Calculated properties

At the DFT (r2SCAN) level, Cd migration by the vacancy mechanism in TiAlN2 (space group I41/amd) (an ordered alloy, on N's site, paired with a vacancy of N) shows a magnetic moment of Cd at the transition state of 0 Bohr magnetons, a relaxation volume at the saddle point of 22.9 Å3, a minimum Cd-Ti distance at the transition state of 2.37 Å, a minimum Cd-Al distance at the transition state of 2.37 Å and a minimum Cd-N distance at the transition state of 2.54 Å.